Crystal & Space group & Case & Theory & Remark & Result \\
\hline
UPb2TeO8 & P21/c & (001) surface, 7.9 Å film & GGA-PBEsol & - & surface formation energy 0.60 J m⁻² \\
Mn4Co8SnPb3 & #221 & - & r2SCAN+rVV10 & - & DOS within ~0.4 eV of EF 0.623 states/eV per atom; DOS spin polarization near EF -14.53 %; highest spin magnetic moment among all atomic sites 3.587 μB; alloy formation enthalpy from the Fm-3m parent compounds MnCo2Sn and MnCo2Pb 1.286 meV/atom \\
CaAuInGa(010) slab & #36 & 10.5 Å thick layer & LDA & doubtful: it includes the strain energy of another functional's geometry & surface formation energy 0.93 J m⁻² \\
B2CV6 & #148 & - & LDA & - & DOS within ~0.4 eV of EF 0.806 states/eV per atom \\
Co2AlSi2 & #164 & Mg incorporated on the Co sublattice (Mg_Co), 1 out of 12 & GGA-PBEsol & - & substitution energy 3.04 eV \\
monoclinic aluminum niobate & - & Hf incorporated on the Al sublattice (Hf_Al), 1 out of 6 & HSE06 & - & theoretical widest band gap in the vicinity of the Fermi level 3.761 eV; theoretical energy gap between occupied and unoccupied states 1.300 eV; total magnetization of the cell 1 μB; highest spin magnetic moment among all atomic sites 0.409 μB \\
half-Heusler TiNiGe(110) slab & - & 11.9 Å thick layer & OFR2 & - & electron affinity (EA) 3.97 eV \\
PdNb2S4Se2 & #12 & - & r2SCAN+D3(BJ)-ATM & - & enthalpy of formation -0.97 eV atom⁻¹ \\
Cd6S2Se3Te & P3m1 & neutral Se interstitial, 48-atom cell, from the pure elements & HSE06 & doubtful: it includes the strain energy of another functional's geometry & defect formation energy 1.64 eV \\
Sr3MnN3 & P63/m & (0001) surface, 5.2 Å film & vdW-DF & - & DOS within ~0.2 eV of EF 0.599 states/eV per atom; DOS spin polarization near EF 68.01 %; highest spin magnetic moment among all atomic sites 0.560 μB \\
SrCuO2 & #63 & Gd incorporated on the Sr sublattice (Gd_Sr), 1 out of 8 & GGA-PBEsol & - & substitution energy -1.46 eV \\
Mg2SiO4 & I-42d & neutral O vacancy, 56-atom cell, from the pure elements & LDA & doubtful: it includes the strain energy of another functional's geometry & defect formation energy 6.62 eV \\